compound; system; theory; remark; length of the shortest silicon–silicon bond [angstrom]; maximum bond distance r_max(Si–Si) [angstrom]; d(Si–C_ads) [angstrom]
chlorine-passivated Si(100)-2×1 surface with a single Cl on every dimer atom; "surface Si atom (bonded to 3 Si, and to C of the adsorbate; 1.9 Å below the adsorbate-free surface's top heavy atom) beside reacted AlMe2Cl (split into CH3AlCl2 (with Cl from the slab, with no bond to the surface) and CH3 (on Si)), adsorption density 0.85 nm⁻²"; r2SCAN+rVV10; other products may be lower; 2.36; 2.41; 1.89